Computed values

transition-state theory on ωB97M-V//r2SCAN+rVV10 predicts that the reaction O-H* + HfCp2Me2 → O-Hf(C5H5)Me2* + CpH (HfCp2Me2 = bis(cyclopentadienyl)dimethylhafnium) at a full inhibitor layer of acetic acid (bound by AcOH + OH* → C2H3O2* + H2O; 6.7 per nm²), less one molecule per cell, on amorphous HfO2 with 6.7 OH per nm² (1.19 nm² cell, gas at 10 Pa) (remark: not checked against measurements; a surface atom is drawn up, over an unknown barrier; from a constrained structure, not a true saddle; one patch of a glass that a learned potential made; with estimated vibrations) has a common logarithm of the forward reaction rate coefficient (per second, from the adsorbed state) at 250 °C of -13.1.
transition-state theory on optB88-vdW//r2SCAN+rVV10 gives the reaction Ru(tmm)(CO)3 → Ru(tmm)(CO)2* + CO (Ru(tmm)(CO)3 = tricarbonyl(trimethylenemethane)ruthenium) at a full inhibitor layer of acetic acid (bound by AcOH + OH* → C2H3O2* + H2O; 3.4 per nm²), less one molecule per cell, on amorphous SiO2 with 4.1 OH per 100 Å² of surface (10 Pa gas pressure, 1.45 nm² cell) (remark: not checked against measurements; one patch of a glass that a learned potential made; the slab has a lower form; with estimated vibrations) a common logarithm of the forward reaction rate coefficient (per second, from the adsorbed state) at 250 °C of -3.9.
transition-state theory on optB88-vdW//r2SCAN+rVV10 gives the reaction MoO2Cl2 → MoOCl2* + O* at a full inhibitor layer of hexanethiol (bound by HexSH → C6H13* + S* + ½ H2; 2.6 per nm²) on bare Mo(110) (1.54 nm² cell, gas at 10 Pa) (remark: not checked against measurements; from a constrained structure, not a true saddle; other bonds change too; the inhibitors move aside, over an unknown barrier; with estimated vibrations) a common logarithm of the forward reaction rate coefficient (per second, from the adsorbed state) at 400 °C of 13.1, a log10(k_−1/s⁻¹) for the reverse step at 400 °C of 12.2 and a log10 of the forward rate per site in s⁻¹ at 400 °C, ignoring the reverse reaction of 4.2.
transition-state theory on ωB97M-V//r2SCAN+rVV10 gives the reaction O-H* + Ru(EtCp)2 → O-Ru(EtCp)* + EtCpH (Ru(EtCp)2 = bis(ethylcyclopentadienyl)ruthenium) at a full inhibitor layer of butanethiol (bound by BuSH + OH* → C4H9S* + H2O; 3.0 per nm²) on hydroxylated monoclinic ZrO2(-111) with 4.5 bridging OH nm⁻² (10 Pa gas pressure, 1.33 nm² cell) (remark: not checked against measurements; from a constrained structure, not a true saddle; with estimated vibrations) a common logarithm of the forward reaction rate coefficient (per second, from the adsorbed state) at 250 °C of -25.3.
transition-state theory on rev-vdW-DF2//r2SCAN+rVV10 gives the reaction RuCpEt(CO)2 → Ru(C5H5)Et(CO)* + CO* (RuCpEt(CO)2 = dicarbonyl(cyclopentadienyl)(ethyl)ruthenium) at a full inhibitor layer of bis(dimethylamino)dimethylsilane (bound by SiMe2(NMe2)2 → SiC6H17N2* + ½ H2; 1.9 per nm²) on bare Ru(0001) (1.57 nm² cell, gas at 10 Pa) (remark: not checked against measurements; an unconfirmed saddle; the inhibitors move aside, over an unknown barrier; with estimated vibrations) a common logarithm of the forward reaction rate coefficient (per second, from the adsorbed state) at 250 °C of -2.5.
transition-state theory on HSE06-D3(BJ)//r2SCAN+rVV10 predicts that the reaction N-H* + Ti(NMe2)4 → N-Ti(NMe2)3* + HNMe2 (Ti(NMe2)4 = tetrakis(dimethylamido)titanium) at a full inhibitor layer of acetylacetone (enol) (bound by Hacac + NH2* → C5H7O2* + NH3; 3.4 per nm²) on a-Si3N4 with an areal density of 4.3 per nm² for NH2 and 4.3 per nm² for NH (10 Pa gas pressure, 1.16 nm² cell) (remark: not checked against measurements; from a constrained structure, not a true saddle; its edge-sharing tetrahedra may be unusually reactive; one patch of a glass that a learned potential made; the slab has a lower form; with estimated vibrations) has a common logarithm of the forward reaction rate coefficient (per second, from the adsorbed state) at 250 °C of -60.2.
transition-state theory on optB88-vdW//r2SCAN+rVV10 predicts that the reaction [C2H3O2]* + Hf(NMe2)4 → NMe2* + [C2H3O2]Hf(NMe2)3* (Hf(NMe2)4 = tetrakis(dimethylamido)hafnium) at a full inhibitor layer of acetic acid (bound by AcOH → C2H3O2* + ½ H2; 6.7 per nm²) on Cu (111), bare (10 Pa gas pressure, 1.48 nm² cell) (remark: not checked against measurements; a lower path may exist; from a constrained structure, not a true saddle; with estimated vibrations) has a common logarithm of the forward reaction rate coefficient (per second, from the adsorbed state) at 250 °C of -16.4.
transition-state theory on optB88-vdW//r2SCAN+rVV10 predicts that the reaction hexyne → C6H10* (in which the surface's Si-Si bond parts; hexyne = 3-hexyne) on Si(100)-2×1:H, with a single H on every dimer atom (10 Pa gas pressure, 1.18 nm² cell) (remark: r2SCAN+rVV10 missed its lab check on sticking probabilities; with estimated vibrations) has a common logarithm of the forward reaction rate coefficient (per second, from the adsorbed state) at 250 °C of -5.7.
transition-state theory on HSE06-D3(BJ)//r2SCAN+rVV10 predicts that the reaction HfCl4 → HfCl4* (between the inhibitors) at a full inhibitor layer of 3-hexyne (bound by hexyne + H* → C6H11*; 2.7 per nm²) on amorphous TiO2 with 4.1 OH per 100 Å² of surface (10 Pa gas pressure, 1.46 nm² cell) (remark: not checked against measurements; a lower path may exist; from a constrained structure, not a true saddle; one patch of a glass that a learned potential made; the top may be a constrained point on the way into the layer; with estimated vibrations) has a common logarithm of the forward reaction rate coefficient (per second, from the adsorbed state) at 250 °C of -4.7.
transition-state theory on ωB97M-V//r2SCAN+rVV10 gives the reaction Mo(CO)6 → Mo(CO)5* + CO at a full inhibitor layer of benzotriazole (bound by benzotriazole + OH* → C6H4N3* + H2O; 3.6 per nm²), less one molecule per cell, on amorphous Al2O3 with 7.2 OH per 100 Å² of surface (10 Pa gas pressure, 1.11 nm² cell) (remark: not checked against measurements; one patch of a glass that a learned potential made; the slab has a lower form; with estimated vibrations) a common logarithm of the forward reaction rate coefficient (per second, from the adsorbed state) at 250 °C of 0.0.
transition-state theory on rev-vdW-DF2//r2SCAN+rVV10 predicts that the reaction SiMe3(NHSiMe3) → hmds* + H* (by N-H scission, with the H going to the surface's N; SiMe3(NHSiMe3) = hexamethyldisilazane) on clean TiN (100) facet (10 Pa gas pressure, 1.16 nm² cell) (remark: this method missed its lab check on sticking probabilities; with estimated vibrations) has a common logarithm of the forward reaction rate coefficient (per second, from the adsorbed state) at 250 °C of 3.4.
transition-state theory on optB88-vdW//r2SCAN+rVV10 predicts that the reaction Hf(NMe2)4 → Hf(NMe2)3* + NMe2* (Hf(NMe2)4 = tetrakis(dimethylamido)hafnium) at a full inhibitor layer of ethanethiol (bound by EtSH → C2H5S* + ½ H2; 6.1 per nm²) on W (110), bare (10 Pa gas pressure, 1.48 nm² cell) (remark: not checked against measurements; from a constrained structure, not a true saddle; the inhibitors move aside, over an unknown barrier; with estimated vibrations) has a common logarithm of the forward reaction rate coefficient (per second, from the adsorbed state) at 250 °C of -30.3.
transition-state theory on optB88-vdW//r2SCAN+rVV10 predicts that the reaction Hf(NMe2)4 → Hf(NMe2)3* + NMe2* (Hf(NMe2)4 = tetrakis(dimethylamido)hafnium) at a full inhibitor layer of bis(dimethylamino)dimethylsilane (bound by SiMe2(NMe2)2 → SiC4H12N* + C2H6N*; 1.3 per nm²) on clean C54-TiSi2(001) surface (10 Pa gas pressure, 1.57 nm² cell) (remark: not checked against measurements; the inhibitors move aside, over an unknown barrier; the slab has a lower form; with estimated vibrations) has a common logarithm of the forward reaction rate coefficient (per second, from the adsorbed state) at 250 °C of -23.3.
transition-state theory on optB88-vdW//r2SCAN+rVV10 predicts that the reaction O-H* + MoCp2H2 → O-MoH(C5H5)2* + H2 (MoCp2H2 = bis(cyclopentadienyl)dihydridomolybdenum) on amorphous WO3 with 4.1 OH per nm² (a model of tungsten's native oxide) (1.46 nm² cell, gas at 10 Pa) (remark: r2SCAN+rVV10 missed its lab check on sticking probabilities; an upper limit; from a constrained structure, not a true saddle; its electronic state is in doubt; one patch of a glass that a learned potential made; with estimated vibrations) has a common logarithm of the forward reaction rate coefficient (per second, from the adsorbed state) at 250 °C of -10.5.
transition-state theory on optB88-vdW//r2SCAN+rVV10 predicts that the reaction N-H* + SiCl4 → N-SiCl3* + HCl on a-Si2N2O (NH2: 1.7 nm⁻², OH: 3.4 nm⁻², NH: 3.4 nm⁻²) (10 Pa gas pressure, 1.18 nm² cell) (remark: r2SCAN+rVV10 missed its lab check on sticking probabilities; its edge-sharing tetrahedra may be unusually reactive; one patch of a glass that a learned potential made; the slab has a lower form) has a common logarithm of the forward reaction rate coefficient (per second, from the adsorbed state) at 250 °C of 5.8.